r2SCAN+rVV10 gives Mg2Al2S5 (P-3m1, No. 164) an electron effective mass in the ab plane of 0.35 mₑ and an effective electron mass in the c direction of 1.6 mₑ.
r2SCAN meta-GGA predicts that CaAg2PdF6 (C2/m) has an effective mass of electrons of 14.00 mₑ.
r2SCAN+rVV10 gives PbAt2 (R-3m) a shortest Pb–At bond length of 3.31 Å.
r2SCAN shifted to the HSE06 gap + spin-orbit coupling predicts that Cs2Y2Te3Se (P3m1, No. 156) has an ordinary refractive index at 589 nm of 2.78 and a n_c(589 nm) of 2.59.
r2SCAN meta-GGA predicts that SrAgZn (C2/m, No. 12) has a V/N of 25 Å³/atom.
r2SCAN meta-GGA gives SnP (P4/mmm, No. 123) a CIELAB lightness L* of 84, a CIELAB a* of 1, a CIE b* of -5 and a C*_ab of 5.
r2SCAN meta-GGA predicts that La5Ni2In4 (Pbam, No. 55) has a V_zz(Ni) of 6.86 ×10²¹ V/m², an EFG asymmetry (Ni) of 0.90, an absolute value of the nuclear quadrupole coupling constant of nickel of 26.9 MHz and a highest ν_NQR(Ni) of 15.2 MHz.
r2SCAN+rVV10 predicts that GeSb4Se7 (P-3m1, No. 164) has an energy spacing of the two uppermost valence bands of 0.33 eV.
r2SCAN meta-GGA gives NASICON-type Na4Zr2Ge3O12 a shear modulus of elasticity of 50.9 GPa, a Young's modulus of 129 GPa, a Poisson's ratio σ of 0.27, a volumetric mass density of 3.91 g/cm³, a B of 89.6 GPa and a universal anisotropy index A^U of 0.27.
r2SCAN meta-GGA predicts that LaY3Ga4 (P4/mmm, No. 123) has a CIELAB lightness L* of 84, a CIELAB a* of -1, a CIE b* of -1 and a C*_ab of 1.
r2SCAN meta-GGA predicts that Y3Zn8Ga3 (Immm, No. 71) has a d_NN(Zn–Zn) of 2.48 Å, a shortest Zn–Ga bond length of 2.51 Å and a shortest Y–Zn bond length of 3.05 Å.
r2SCAN meta-GGA gives CaCu2ZnSi (Imm2, No. 44) an energy width ΔE of the hyperbolic window of 0.00 eV and an interband ε_2 averaged over 800–2500 nm of 19.
r2SCAN meta-GGA predicts that La2AgAl4Si3 (P-4m2, No. 115) has an Im ε_inter at ħω = 0.5 eV of 119, an Im ε_inter at ħω = 0.75 eV of 69, an Im ε_inter at ħω = 1 eV of 47, an Im ε_inter at ħω = 1.25 eV of 33, an Im ε_inter at ħω = 1.5 eV of 29 and an Im ε_inter at ħω = 2 eV of 21.
r2SCAN meta-GGA predicts that Y5Ni3 (P6_3/mcm, No. 193) has a position of the reflectivity dip of 540 nm and a reflectance at the local minimum of the reflection spectrum of 52 %.
r2SCAN meta-GGA gives La2Ni3PdGe4 (P-4m2, No. 115) a Fermi-level density of states of 0.60 per eV per atom.
r2SCAN+rVV10 gives CuP4S3Br (Cmce, No. 64) a hole effective mass along the a axis of 2.0 mₑ, a hole effective mass along the b axis of 4.3 mₑ and a c-axis hole mass m_h,c of 6.0 mₑ.
r2SCAN meta-GGA gives Mg2Ni3Al (P6_3/mmc, No. 194) a Ni 3d PDOS per atom integrated over occupied states of 9.0, a Ni 3d-band center vs. E_F (occupied states) of -1.82 eV, an Al 3p PDOS per atom integrated over occupied states of 2.8 and an Al 3p-band center vs. E_F (occupied states) of -3.64 eV.
r2SCAN meta-GGA gives Y6Ni2Ge (Immm, No. 71) an average Y Bader charge of 1.10 e, an average Ni Bader charge of -2.10 e and an average Ge Bader charge of -2.37 e.
r2SCAN+U predicts that CaFeV(P2O7)2 (P1) has an average Ca Bader charge of 1.66 e, an average Fe Bader charge of 2.07 e, an average V Bader charge of 2.08 e, an average P Bader charge of 3.88 e and an average O Bader charge of -1.52 e.
r2SCAN meta-GGA gives V6IrSn (Pm-3) a PDOS(E_F) of vanadium 3d orbitals per eV per atom of V of 0.97, a PDOS(E_F) of iridium 5d orbitals per eV per atom of Ir of 0.37, a PDOS(E_F) of tin 5s orbitals per eV per atom of Sn of 0.027 and a PDOS(E_F) of tin 5p orbitals per eV per atom of Sn of 0.11.
r2SCAN+rVV10 gives LaGaSe2 (Pmc2_1, No. 26) a c-axis hole mass m_h,c of 0.21 mₑ, a hole effective mass along the a axis of 0.79 mₑ and a hole effective mass along the b axis of 0.89 mₑ.
r2SCAN meta-GGA gives SrMg2Cu2Sn2 (R-3m, No. 166) a Fermi-level density of states of 0.23 per eV per atom.
r2SCAN+U predicts that BiMnCrO6 (P4_2nm, No. 102) has an electron effective mass in the ab plane of 0.53 mₑ and an effective electron mass in the c direction of 0.78 mₑ.
r2SCAN meta-GGA predicts that SrPdAgGa2 (P4/nmm, No. 129) has a Ga 4p PDOS per atom integrated over occupied states of 2.4 and a Ga 4p-band center vs. E_F (occupied states) of -2.55 eV.